{"formula": "AgInCl4", "sg": "I-4", "case": "at 6 GPa", "xc": "PBEsol", "remark": "without LO-TO splitting", "maximum zone-center phonon frequency (no LO-TO splitting) [cm⁻¹]": 332}
{"formula": "W2Co", "sg": "Fmmm", "xc": "PET-OMAD-S (machine-learned potential)", "shear modulus (VRH average) [GPa]": 116.7, "polycrystalline Young's modulus (Hill) [GPa]": 309.4, "ν (Hill average)": 0.325, "isotropic aggregate VP [km s⁻¹]": 5.133, "vt (polycrystal) [km s⁻¹]": 2.612, "Debye temperature from elastic constants [K]": 363.3}
{"formula": "In3P2Sb", "sg": "I-4m2, tetragonal", "xc": "B3LYP", "computed band gap [eV]": 0.8}
{"formula": "PdAu2Sn4", "sg": "R-3m", "case": "+3% uniaxial strain along [0001]", "xc": "HISS+SOC", "computed band gap [eV]": 0.0}
{"formula": "TaS2 (tantalum sulfide)", "sg": "R-3m, rhombohedral", "xc": "r²SCAN+D3(BJ)", "softest optical mode frequency at q = 0 (negative if unstable) [cm⁻¹]": 223.6}
{"formula": "intermetallic MnAu2Ga", "sg": "Fm-3m, cubic", "xc": "SCAN+rVV10", "remark": "doubtful: it includes the strain energy of another functional's geometry", "formation energy per atom [eV/atom]": -0.3}
{"formula": "Sr3MgCo2O6", "sg": "C2", "xc": "r2SCAN", "remark": "not the ground state", "conduction-band effective mass [m₀]": 0.71}
{"formula": "PbCdSn2Se4 (lead cadmium tin selenide)", "sg": "P2/m, monoclinic", "case": "-0.75% axial strain in the [100] direction", "xc": "HISS", "average volume per atom [Å³/atom]": 26}